Calculations on the reaction dmpd* → CH3C(CH)CHC(CH2)CH3* + H* on Ru(0001) (dmpd: 2,4-dimethylpentadienyl) with harmonic transition-state theory on r²SCAN+rVV10//rev-vdW-DF2 (remark: the same calculation in rev-vdW-DF2 missed its lab check on barriers) yield a log10 of the forward rate coefficient in s⁻¹ at 200 °C of 11.1, a log10 of the forward rate coefficient in s⁻¹ at 300 °C of 11.5, a log10 of the forward rate coefficient in s⁻¹ at 400 °C of 11.7 and a common logarithm of the rate constant of the back reaction in s⁻¹ per site, at 300 °C and unit coverages of 7.0.

With harmonic transition-state theory on RPBE//rev-vdW-DF2, we obtain for the CH₂CHC(O)CHCHCCH + O → CHCHC(O)CHCHCCH + OH reaction with all species adsorbed on Mo(110) a log10 k_fwd (s⁻¹ per site, unit coverages) at 200 °C of -2.2, a log10 k_fwd (s⁻¹ per site, unit coverages) at 300 °C of 0.4, a log10 k_fwd (s⁻¹ per site, unit coverages) at 400 °C of 2.3 and a common logarithm of the rate constant of the back reaction in s⁻¹ per site, at 300 °C and unit coverages of 5.3.